Calculations on Y4Hf3O12 [P-1, No. 2] with r2SCAN yield an electron effective mass me* at 15° to [01−1] of 1.7 m₀, an electron effective mass me* at 29° to [1−1−1] of 2.5 m₀ and a me* (19° from a*) of 5.4 m₀. With r2SCAN, we obtain for CaInF5 [Immm, No. 71] an electron mass parallel to the a-axis of 0.58 m₀, an electron effective mass along the b axis of 0.62 m₀ and a me* along c of 0.67 m₀. Calculations on iron(III) arsenate (FeAsO4) [I-4, No. 82] with r²SCAN+U yield an effective mass of electrons in the (001) plane of 6.3 m₀ and a me* along c of 25 m₀. Calculations on CaVAsO6 [P-31c, No. 163] with r2SCAN yield an effective mass of electrons in the (001) plane of 0.95 m₀. Calculations on NaEuPS4 [P21/m, No. 11] with r2SCAN yield an electron effective mass along the b axis of 0.59 m₀, an electron effective mass me* at 20° to [10−1] of 0.77 m₀ and an electron effective mass me* at 6° to [101] of 3.3 m₀. With r²SCAN+rVV10, we obtain for TlCu2ICl2 [P21/m, No. 11] an electron effective mass me* at 3° to [10−1] of 0.37 m₀, an electron effective mass along the b axis of 0.47 m₀ and an electron effective mass me* at 3° to [101] of 0.65 m₀. With r²SCAN+U+rVV10, we obtain for C14H26CoO20S2 [P-1, No. 2] an electron effective mass me* at 3° to [1−10] of 2.5 m₀ and an electron effective mass me* at 3° to [110] of 3.4 m₀. With r²SCAN+rVV10, we obtain for C4H6N4O2 [Cmcm, No. 63] an electron mass parallel to the a-axis of 1.6 m₀, a me* along c of 2.2 m₀ and an electron effective mass along the b axis of 2.3 m₀. With r²SCAN+rVV10, we obtain for C16H12F3NO2 [P-1, No. 2] an electron mass parallel to the a-axis of 6.8 m₀. With r2SCAN, we obtain for K2Ca2IrO6 [C2/m, No. 12] an electron mass parallel to the a-axis of 3.0 m₀. With r2SCAN, we obtain for NaZnSc(SO4)3 [R3c, No. 161] an effective mass of electrons in the (001) plane of 40 m₀ and a me* along c of 38 m₀. Calculations on GaTiV2O6 [R3, No. 146] with r²SCAN+U yield an effective mass of electrons in the (001) plane of 4.3 m₀ and a me* along c of 44 m₀. With r²SCAN+rVV10, we obtain for C6H10Cl2Cu2N2O2 [C2/c, No. 15] an electron effective mass along the b axis of 2.0 m₀, an electron effective mass me* at 15° to [101] of 6.4 m₀ and an electron effective mass me* at 26° to [10−1] of 22 m₀. Calculations on K3YBi2S6 [C2/m, No. 12] with r²SCAN+rVV10 yield an electron mass parallel to the a-axis of 0.42 m₀, an electron effective mass along the b axis of 0.43 m₀ and a me* (⊥ ab) of 15 m₀. Calculations on C8H10N8O4Zn2 [C2/c, No. 15] with r²SCAN+rVV10 yield an electron mass 7° off the c-axis of 2.7 m₀, a me* (7° from a*) of 9.8 m₀ and an electron effective mass along the b axis of 22 m₀. With r2SCAN, we obtain for Tl3As2F9 [P-3m1, No. 164] an effective mass of electrons in the (001) plane of 0.97 m₀ and a me* along c of 0.89 m₀. Calculations on Ba6Mg7F26 [Immm] with r2SCAN yield a me* along c of 0.51 m₀, an electron effective mass along the b axis of 0.53 m₀ and an electron mass parallel to the a-axis of 0.55 m₀. Calculations on CaZnMn(AsO4)2(OH)·H2O [P1, No. 1] with r²SCAN+U yield a me* along c of 15 m₀. Calculations on CsK2AlO3 [C2/m, No. 12] with r2SCAN yield an electron effective mass me* at 17° to [101] of 0.41 m₀, an electron effective mass along the b axis of 0.43 m₀ and an electron effective mass me* at 18° to [10−1] of 0.49 m₀. With r²SCAN+rVV10, we obtain for C13H17BO3 [P-1, No. 2] a me* (5° from [100]) of 7.5 m₀ and a me* at 17° from the ab-plane normal of 47 m₀. With r2SCAN, we obtain for RbK2Rh3F12 [R-3m, No. 166] an effective mass of electrons in the (001) plane of 4.2 m₀. With r2SCAN, we obtain for SrAg2S2 [I41/amd, No. 141] an effective mass of electrons in the (001) plane of 0.44 m₀ and a me* along c of 0.30 m₀. With r2SCAN, we obtain for K2Zr3OF12 [R-3m, No. 166] an effective mass of electrons in the (001) plane of 42 m₀. With r²SCAN+rVV10, we obtain for ZnInSnCl5 [C2/c] a me* (7° from [100]) of 1.2 m₀, an electron effective mass along the b axis of 1.3 m₀ and a me* at 7° from the ab-plane normal of 3.3 m₀.